DFT results

Calculations on the reaction Ru(EtCp)* + H2 → RuH(EtCp)* + H* (with that H on an atom that held the fragment) on amorphous SiO2 with 4.1 OH per nm², carrying the product of O-H* + Ru(EtCp)(dmpd) → O-Ru(EtCp)* + Hdmpd (1.45 nm² supercell) with HSE06-D3(BJ)//r²SCAN+rVV10 (remark: not checked against measurements; one patch of a glass that a learned potential made; the precursor's own reaction is doubtful; the reference surface isn't in its lowest form; the reference surface relaxed to a lower form; the slab has a lower form) yield an energy barrier with respect to the adsorbed state of 0.84 eV and a ΔE‡ relative to the separated reactants of 0.44 eV.